DFT results

PBE+D3 gives P substituting for Te (site 1 of 2) in Cd6S3SeTe2 (P3m1) (1 in 6) (remark: doubtful: it includes the strain energy of another functional's geometry) a substitution energy of 1.04 eV.